Simulation summary

Formula; Case; Functional; Remark; Result
GaAs on Ge(110) with Bi incorporated on Ge sites at the interface; 1.46×10¹⁴ per cm²; DFT-HSE06; -; "ΔE vs. main interface site (Ge site, Ge interior) 0.02 eV; solute energy relative to the main interface site (Ge site, second atomic layer on the Ge side) 0.02 eV; energy on the substitutional site in the first atomic layer of Ge relative to the main interface site 0.00 eV"
Nb3Sn on AlGaSb2(001); -; r2SCAN with HSE06 band edges; this method failed its lab check; "electron barrier height 0.55 eV; hole barrier height 0.29 eV"
Rh(111)/CaF₂(110) (fluorite structure) interface; -; r2SCAN+rVV10 with HSE06 band edges; -; electron barrier height 4.65 eV
P4/mmm CoPt(100) deposited on P4mm PbTiO₃(100); -; r2SCAN+rVV10; this method failed a lab check: work of separation; interfacial work of separation 1.87 J/m^2
P6₃/mmc Ti₃AlC₂(0001) deposited on P4̄m2 HgCdTe₂(100) [zincblende (110)]; -; r2SCAN+rVV10; -; "shortest interatomic distance across the interface 2.66 angstrom; potential step due to the interface dipole 0.52 eV"
vertical PtTe₂/WSe₂ heterostructure of monolayers; -; r2SCAN+rVV10 with HSE06 band edges; -; conduction band offset (PtTe₂ relative to WSe₂) -0.423 eV
Ta(110)/LiNbO₃(112̄0) (lithium niobate structure) interface; -; r2SCAN+rVV10 with HSE06 band edges; -; electron barrier height 0.89 eV
P63/mmc Ti2GaC(0001) on P63mc AlN(0001)A; -; r2SCAN+rVV10; -; "shortest interatomic distance across the interface 1.96 angstrom; potential step due to the interface dipole -0.65 eV"
Im-3m Nb(110) on Fm-3m ZrO2(111); -; r2SCAN+rVV10; this method failed a lab check: work of separation; interfacial work of separation 2.07 J/m^2
1L arsenene/ZrTe₂ interface; -; r2SCAN+rVV10 with HSE06 band edges; this method failed a lab check: a barrier's change between two contacts, against spectra; "electron barrier height 1.345 eV; hole barrier height 0.76 eV"
Tm deposited on BeTe(110); -; DFT-r2SCAN; -; interface energy -2.35 J/m^2
Ni(111)/KCl(110) (rock salt structure) interface; -; r2SCAN+rVV10; this method failed a lab check: a work of adhesion's change between two substrates; "interfacial work of separation 0.54 J/m^2; effective work of adhesion min(W_sep, 2γ_metal) 0.54 J/m^2; contact angle 141 °"
the interface of Ag(111) on Si(111); -; DFT-HSE06; "an idealized interface; the same calculation in r2SCAN failed its lab check"; "n-type Schottky barrier height 0.91 eV; SBH for holes 0.24 eV"
P4̄2m AgIn₅Se₈(001)/P4̄m2 InGaP₂(100) [zincblende (110)] interface; -; r2SCAN+rVV10 with HSE06 band edges; -; "valence band offset (AgIn₅Se₈ relative to InGaP₂) -0.38 eV; conduction band offset (AgIn₅Se₈ relative to InGaP₂) -0.97 eV"
Au on BeTe(001); -; r2SCAN with HSE06 band edges; "this method failed a lab check: a barrier's change between two contacts on one III–V crystal; this method failed a lab check: a barrier's change between two nitrides or other such compounds on Si or Ge"; "electron barrier height 1.86 eV; hole barrier height 0.55 eV"
Ni2Si on Si(110), with segregated In; -; DFT-r2SCAN; -; interface energy 1.07 J/m^2
Mo3Si on Si(110); -; r2SCAN with HSE06 band edges; this method failed its lab check; "electron barrier height 0.52 eV; hole barrier height 0.60 eV"
Re(0001)/ZrO₂(100) (polar orthorhombic hafnia structure) interface; -; r2SCAN+rVV10; -; interfacial distance 1.46 angstrom
F4̄3m BN(110)/P2/c InTaO₄(110) interface; -; r2SCAN+rVV10 with HSE06 band edges; -; "valence band offset (BN relative to InTaO₄) 1.06 eV; conduction band offset (BN relative to InTaO₄) 1.50 eV"
crystalline Mo₃Hf–a-HfO₂ interface, with 2 O/nm² at the interface; -; DFT-r2SCAN; a learned potential made the glass; "metal work function after separation from the dielectric 4.581 eV; rigid work of separation 2.850 J/m^2"
P2/c NiWO₄(120)/R3̄c ScBO₃(101̄1) interface; -; r2SCAN+rVV10 with HSE06 band edges; -; "valence band offset (NiWO₄ relative to ScBO₃) 0.73 eV; conduction band offset (NiWO₄ relative to ScBO₃) -1.70 eV"
Pm-3m VRh3(110) on P-43m Cu3NbS4(110); -; r2SCAN+rVV10; this method failed a lab check: work of separation; interfacial work of separation 2.77 J/m^2
R-3m Ti5Al2C3(0001) on P-3c1 Mg4Nb2O9(0001); -; r2SCAN+rVV10 with HSE06 band edges; this method failed a lab check: a barrier's change between two metals on one substrate; "electron barrier height 0.40 eV; hole barrier height 4.85 eV"
Pb(111) on HfO2(110) (polar orthorhombic hafnia structure); -; r2SCAN+rVV10; this method failed a lab check: a work of adhesion's change between two substrates; "interfacial work of separation 0.72 J/m^2; effective work of adhesion min(W_sep, 2γ_metal) 0.72 J/m^2; contact angle 57 °"
HfRh deposited on AlN(0001̄); -; DFT-r2SCAN; -; interface energy 1.66 J/m^2
Fm3̄m Yb(110) deposited on Pm3̄m Sr₃BiN(110); -; r2SCAN+rVV10; -; "shortest interatomic distance across the interface 3.37 angstrom; potential step due to the interface dipole 0.99 eV"
WB₂ deposited on Si(100); -; r2SCAN with HSE06 band edges; this method failed its lab check; "electron barrier height 0.65 eV; hole barrier height 0.47 eV"
ReSi deposited on Si(111), with interfacial Se; -; r2SCAN with HSE06 band edges; this method failed its lab check; "electron barrier height 0.19 eV; hole barrier height 0.93 eV"
largely disordered LuTi–a-Al₂O₃ interface, with 4.5 O/nm² at the interface; -; r2SCAN with HSE06 band edges; "a learned potential made the glass; doubtful"; hole barrier height 5.284 eV
R3̄c Ga₂O₃(0001) deposited on graphene; -; r2SCAN+rVV10; this method missed its lab check; out-of-plane electronic dielectric constant of the film 3.94
P4/mmm FePd(001)/Fd3̄m Si(100); -; r2SCAN+rVV10 with HSE06 band edges; this method failed a lab check: a barrier's change between two metals on one substrate; "electron barrier height 0.54 eV; hole barrier height 0.58 eV"
I4̄2d CaGeN₂(101) deposited on C2/c SrAl₄O₇(100); -; r2SCAN+rVV10; -; "interfacial work of separation 1.86 J/m^2; shortest interatomic distance across the interface 1.91 angstrom; potential step due to the interface dipole -0.04 eV"